Calculated properties

one-shot HSE06 on r2SCAN+rVV10 orbitals and geometries predicts that a substrate-free Hf0.5Zr0.5O2 film with a thickness of 6 cation layers, cut parallel to the (111) plane of the polar Pca21 crystal (polar axis c, Hf and Zr in alternate planes, 1×2 cell, with 2 × (OH⁻ added on the positive face and H⁺ added on the negative face), doped with 1 Si for Hf per 91 Å² cell, dopants in the outermost cation layer at the polarization's negative face) (remark: not checked against measurements) has an E_sol (α-cristobalite in, m-HfO2 out) of 0.835 eV per Si. PBEsol on r2SCAN+rVV10 geometries predicts that a substrate-free ZrO2 film with a thickness of 6 cation layers, cut parallel to the (111) plane of the polar Pca21 crystal (polar axis c, with 1 × (OH⁻ added on the positive face and H⁺ added on the negative face), doped with 1 Si for Zr per 46 Å² cell, dopants in the outermost cation layer at the polarization's negative face) (remark: not checked against measurements; includes a lasting rearrangement of the host) has an E_sol (α-cristobalite in, m-ZrO2 out) of 0.574 eV per Si.